Task: estimate the r2SCAN+D3(BJ) result for the cesium potassium rubidium fluoride CsK2Rb2F5 [C2/m, #12] (remark: doubtful: it includes the strain energy of another functional's geometry).
Answer: mixing energy relative to CsRb4F5 and CsK4F5 in the C2/m structure 2.997 meV atom⁻¹